1. HP-ErAgSn: DFT-r2SCAN formation energy -0.62 eV/atom
2. LaMgAg (P-6m2): DFT-r2SCAN formation energy -0.19 eV/atom
3. Ca3Co3(AsO4)4 (P2_1/c): r²SCAN+U formation energy -2.00 eV/atom
4. Ba2IrPtN (P4/mmm): r²SCAN+rVV10 formation energy -0.69 eV/atom
5. RbBa2LaTe4 (P2/m): r²SCAN+rVV10 formation energy -1.86 eV/atom
6. HfPdIn2 (P4/mmm): DFT-r2SCAN formation energy -0.43 eV/atom
7. CaCo2Mn4O12 (C2): r²SCAN+U+rVV10 formation energy -1.82 eV/atom
8. Ca3BiBr3 (Pm-3m): r²SCAN+rVV10 formation energy -1.86 eV/atom